## amorphous InGaZnO4 of low density (5.53 g/cm³), Zn atom (bonded to 4 O and 1 H; to 4 O without the defect; 1.81 Å from the defect) at an O vacancy holding two H (charge 0; as two H on metals; the missing O was bonded to 3 In and 1 Ga; nearest metals Ga at 1.9 Å, In at 2.3 Å, In at 2.4 Å, In at 2.8 Å and Zn at 3.3 Å)
DFT-r2SCAN results
remark: such values missed their lab check; a learned potential made the glass; includes a lasting rearrangement of the glass; the sign means little, as η is near 1
zinc-67 quadrupolar coupling C_Q: -6.9 MHz
electric-field-gradient (EFG) asymmetry η: 0.98

## amorphous In-Zn-O with In:Zn = 1:1, Zn atom (bonded to 4 O; 3.50 Å from the defect) at an O vacancy (charge 0; the missing O was bonded to 1 In and 2 Zn; nearest metals In at 1.2 Å, Zn at 1.8 Å, Zn at 1.8 Å, In at 3.4 Å and Zn at 3.5 Å)
LAK on r2SCAN geometries results
remark: such values missed their lab check; a learned potential made the glass
zinc-67 quadrupolar coupling C_Q: -8.6 MHz

## amorphous In-Zn-O with In:Zn = 1:3, Zn atom (bonded to 4 O at 1.89 to 2.08 Å) (the higher in coupling of 2 such), no defects, quench #6
LAK on r2SCAN geometries results
remark: such values missed their lab check; a learned potential made the glass; the sign means little, as η is near 1
zinc-67 quadrupolar coupling C_Q: -18.4 MHz

## amorphous In-Zn-O with In:Zn = 1:5, Zn atom (bonded to 4 O at 1.96 to 2.04 Å) (the lower in coupling of 2 such), no defects, quench #3
r2SCAN with semicore states results
remark: such values missed their lab check; a learned potential made the glass
zinc-67 quadrupolar coupling C_Q: -19.0 MHz

## amorphous Ga-Zn-O with Ga:Zn = 1:5, Zn atom (bonded to 4 O; 3.08 Å from the defect) at an O vacancy holding one H (charge +1; as H on metal; the missing O was bonded to 4 Zn; nearest metals Zn at 1.9 Å, Zn at 2.0 Å, Zn at 2.0 Å, Zn at 2.4 Å and Zn at 3.1 Å)
DFT-r2SCAN results
remark: such values missed their lab check; a learned potential made the glass
zinc-67 quadrupolar coupling C_Q: -17.9 MHz
electric-field-gradient (EFG) asymmetry η: 0.89

## amorphous In-Zn-O with In:Zn = 1:2, Zn atom (bonded to 4 O; 2.53 Å from the defect) at interstitial H (charge +1; as a hydroxyl; nearest metals Zn at 2.2 Å, Zn at 2.5 Å, In at 2.6 Å, In at 2.6 Å and In at 2.8 Å)
LAK on r2SCAN geometries results
remark: such values missed their lab check; a learned potential made the glass
zinc-67 quadrupolar coupling C_Q: -20.5 MHz

## amorphous In-Zn-O with In:Zn = 2:1, Zn atom (bonded to 4 O; 2.44 Å from the defect) at interstitial H (charge +1; as a hydroxyl; nearest metals Zn at 2.4 Å, In at 2.5 Å, Zn at 2.5 Å, In at 2.9 Å and Zn at 3.1 Å)
DFT-r2SCAN results
remark: such values missed their lab check; a learned potential made the glass
zinc-67 quadrupolar coupling C_Q: 16.6 MHz
electric-field-gradient (EFG) asymmetry η: 0.42

## amorphous In-Ga-Zn oxide (In:Ga:Zn = 1:2:1), Zn atom (bonded to 5 O; 2.29 Å from the defect) at interstitial H (charge -1; as H on metal; nearest metals Ga at 1.5 Å, Zn at 2.3 Å, Ga at 3.1 Å, Ga at 3.2 Å and Ga at 3.2 Å)
DFT-r2SCAN results
remark: such values missed their lab check; a learned potential made the glass; usually not the lowest form at this charge; the sign means little, as η is near 1
zinc-67 quadrupolar coupling C_Q: 16.6 MHz
electric-field-gradient (EFG) asymmetry η: 0.96

## amorphous Ga-Zn-O with Ga:Zn = 1:2, Zn atom (bonded to 4 O; 3.78 Å from the defect) at an O vacancy holding one H (charge +1; as H on metal; the missing O was bonded to 3 Ga; nearest metals Ga at 1.8 Å, Ga at 1.9 Å, Ga at 2.5 Å, Zn at 3.4 Å and Zn at 3.6 Å)
DFT-r2SCAN results
remark: such values missed their lab check; a learned potential made the glass; includes a lasting rearrangement of the glass
zinc-67 quadrupolar coupling C_Q: -19.6 MHz
electric-field-gradient (EFG) asymmetry η: 0.30

## amorphous In-Ga-Zn oxide (In:Ga:Zn = 2:1:2), Zn atom (bonded to 4 O; 3.80 Å from the defect) at an O vacancy with one H 2.2 Å away (charge -1; as H on metal; the missing O was bonded to 1 In and 3 Zn; the metals nearest to the vacant site are Zn at 1.5 Å, In at 1.9 Å, Zn at 2.4 Å, Zn at 2.5 Å and Zn at 3.7 Å)
DFT-r2SCAN results
remark: such values missed their lab check; a learned potential made the glass; metals trap two of the electrons, and in HSE06 such forms are almost never as stable as charge +1
zinc-67 quadrupolar coupling C_Q: -16.8 MHz
electric-field-gradient (EFG) asymmetry η: 0.20

## amorphous Ga-Zn-O with Ga:Zn = 1:1, Zn atom (bonded to 4 O; 3.89 Å from the defect) at interstitial H (charge -1; as a hydroxyl; nearest metals Ga at 2.3 Å, Zn at 2.4 Å, Zn at 2.6 Å, Zn at 2.7 Å and Zn at 2.9 Å)
HSE06 on r2SCAN geometries results
remark: such values missed their lab check; a learned potential made the glass; metals trap two of the electrons
zinc-67 quadrupolar coupling C_Q: 24.4 MHz

## a-InGaZnO (In:Ga:Zn = 1:1:4), Zn atom (bonded to 3 O and 1 H; to 4 O without the defect; 1.84 Å from the defect) at an O vacancy holding two H (charge 0; as two H on metals; the missing O was bonded to 1 In, 1 Ga and 2 Zn; nearest metals Ga at 1.8 Å, Zn at 2.1 Å, In at 2.4 Å, Zn at 2.6 Å and Ga at 3.3 Å)
HSE06 on r2SCAN geometries results
remark: such values missed their lab check; a learned potential made the glass
zinc-67 quadrupolar coupling C_Q: -29.1 MHz

## amorphous Ga-Zn-O with Ga:Zn = 2:1, Zn atom (with a share of the trapped electrons; neighbours O at 1.90, 2.01 and 2.46 Å; nearest metal Ga at 2.36 Å; 2.55 Å from the defect) at interstitial H (charge -1; as a hydroxyl; nearest metals Ga at 2.4 Å, Zn at 2.5 Å, Zn at 2.6 Å, Zn at 2.6 Å and Ga at 2.7 Å)
LAK on r2SCAN geometries results
remark: such values missed their lab check; a learned potential made the glass; metals trap two of the electrons; includes a lasting rearrangement of the glass
zinc-67 quadrupolar coupling C_Q: 39.6 MHz
electric-field-gradient (EFG) asymmetry η: 0.62

## amorphous In-Zn-O with In:Zn = 5:1, Zn atom (bonded to 4 O; to 5 O without the defect; 3.29 Å from the defect) at interstitial H (charge -1; as H on metal; nearest metals In at 1.8 Å, Zn at 1.9 Å, In at 2.8 Å, Zn at 2.9 Å and In at 2.9 Å)
DFT-r2SCAN results
remark: such values missed their lab check; a learned potential made the glass; usually not the lowest form at this charge
zinc-67 quadrupolar coupling C_Q: -16.6 MHz
electric-field-gradient (EFG) asymmetry η: 0.50

## amorphous In-Ga-Zn oxide (In:Ga:Zn = 1:1:2), Zn atom (bonded to 4 O; 3.08 Å from the defect) at interstitial H (charge +1; as a hydroxyl; nearest metals Ga at 2.4 Å, Zn at 2.5 Å, Ga at 2.7 Å, Zn at 2.8 Å and In at 2.9 Å)
LAK on r2SCAN geometries results
remark: such values missed their lab check; a learned potential made the glass
zinc-67 quadrupolar coupling C_Q: 20.8 MHz

## amorphous In-Ga-Zn oxide (In:Ga:Zn = 5:1:6), Zn atom (bonded to 5 O at 1.94 to 2.33 Å), defect-free, quenched sample 5
LAK on r2SCAN geometries results
remark: such values missed their lab check; a learned potential made the glass
zinc-67 quadrupolar coupling C_Q: -23.4 MHz